4H-SiC, tin substitutional on carbon, polytype 4H, site C_h, q = +2, N_def = 1E20 cm^-3, carrier scattering excluded, direction-averaged by PBEsol (partly with r2SCAN force constants) + T-matrix and Boltzmann transport (remark: the same calculation in r2SCAN missed its lab check on dopants that give free carriers; the defect's scattering is probably a little low; rough, as its electronic state depends on the k-points; the force constants are rough; sensitive to a small gap between the defect's levels) => lattice thermal conductivity at 300 K with defect scattering from force-constant changes only 130 W m⁻¹ K⁻¹